First-principles data

interstitial H near the Al2O3/Al0.25Ga0.75N(0001) interface, interface 1: amorphous Al2O3 on the (0001) Ga-terminated face of Al0.25Ga0.75N, site 5.1 Å into the Al2O3, bonded to 1 O at q = +1, to 2 Al at q = -1 | HSE06 hybrid DFT (remark: one site in one model; the H stays a proton, with its electrons on the stack's own atoms; this method missed its lab check) | isotropic 27Al hyperfine parameter at the most spin-polarized atom in charge state 0: 622.1 MHz
O vacancy near the interface between amorphous Al2O3 and monolayer MoS2, Al2O3 on top, 1.5 Å deep in the a-Al2O3 layer measured from interface 1, bonded to 3 Al | HSE06+D3(BJ) (remark: one site in one model; a charge may be bound only by the small cell; this method missed its lab check) | isotropic 27Al hyperfine parameter at the most spin-polarized atom in charge state +1: 436.6 MHz
complex of one oxygen vacancy and 2 hydrogen atoms near the interface of Al2O3 on GaN(0001), interface 1, GaN (0001) (Ga face)/amorphous Al2O3, d = 4.8 Å into the Al2O3 | HSE06 hybrid DFT (remark: one site in one model; the passivant doesn't stay bonded at the defect; this method missed its lab check) | isotropic 27Al hyperfine parameter at the most spin-polarized atom in charge state +3: 681.6 MHz